| Compound | Space group | System | Method | Remark | Result |
|---|---|---|---|---|---|
| CuAl2-type FeSn2 | - | - | r2SCAN meta-GGA | - | energy of the cheapest swap of two unlike atoms 2.95 eV |
| SrBi4ZnO12 | P2_1/m | - | HSE06 hybrid DFT | - | calculated band gap 2.3 eV |
| ErMgAg | P-62m | - | r2SCAN meta-GGA | 4f moments left out | net magnetic moment 0.0 μB per atom |
| VWSn | P4/nmm | - | r2SCAN meta-GGA | - | largest atomic moment 1.39 μB; magnetisation 0.30 T; size of the spin polarisation at Fermi level 1 %; lead of parallel spins over the best other order 6 meV per magnetic atom |
| Zn2SnSiN4 | Pc | Li replacing Zn (Li_{Zn}) | the study of a defect (r2SCAN, against HSE06's band edges, with one trapped carrier's self-interaction removed) | - | defect's formation energy in mid-gap, under the growth that favours it 1.22 eV |
| Cu2SiO3 | Cmc2_1 | - | r2SCAN meta-GGA | - | bulk modulus 39 GPa |
| PbGe12Si11O48 | C2 | - | HSE06 hybrid DFT | - | calculated band gap with spin-orbit coupling 4.68 eV |
| Ta3IrAl2 (11-21) surface | P6/mmm | - | r2SCAN meta-GGA | - | surface energy 2.4 J/m² |